Simulation summary

| crystal | case | functional | remark | loss of infrared intensity per cell, expressed as that of a single line of equal height [km/mol] |
|---|---|---|---|---|
| (0001)-oriented β-Si<sub>3</sub>N<sub>4</sub> with 6.0 NH<sub>2</sub> and 6.0 NH surface species per nm² | loss peak (mostly the symmetric C-H stretch of CH3 bonded to N) in the infrared difference spectrum (after less before, reacting groups only, field normal to the surface, 20 cm-1 line width) of the step N-Hf(NH2)(NEtMe)2* + NH3 → N-Hf(NH2)2(NEtMe)* + HNEtMe (earlier: Hf(NEtMe)4 binds at N-H and loses NEtMe as HNEtMe, then NH3 replaces the grafted group's NEtMe with NH2, releasing HNEtMe), cell area 1.5 nm² | r2SCAN+rVV10 | not checked against measurements; the product may have lower forms | 100 |
| bare Rh(111) | loss peak (mostly the C-H stretch of CH3 bonded to C; the higher in wavenumber of 2 such) in the infrared difference spectrum (after less before, reacting groups only, field normal to the surface, 20 cm-1 line width) of the step Et* + H* → C2H6 (earlier: C2H6 dissociates at a bond to H), 1.0 nm² cell | r2SCAN+rVV10 | not checked against measurements; the product may have lower forms | 9.9 |
| amorphous InGaZnO<sub>4</sub> with 6.9 OH/nm² | loss peak (mostly the O-H stretch of hydrogen-bonded OH bonded to Ga and In) in the infrared difference spectrum (after less before, reacting groups only, field normal to the surface, 20 cm-1 line width) of the step O-H* + HfCl4 → O-HfCl3* + HCl, cell area 1.2 nm² | r2SCAN+rVV10 | not checked against measurements; one small patch, and a learned potential made the glass; the product may have lower forms | 9.2 |
| pristine Ru(0001) slab | loss peak (mostly the C-H stretch of CH3 bonded to N; the lower in wavenumber of 2 such) in the infrared difference spectrum (after less before, reacting groups only, field normal to the surface, 20 cm-1 line width) of the step SiMe3* → SiMe2* + Me* (earlier: SiMe3(NMe2) dissociates at its bond to NMe2), cell area 1.0 nm² | r2SCAN+rVV10 | not checked against measurements; the product may have lower forms | 5.2 |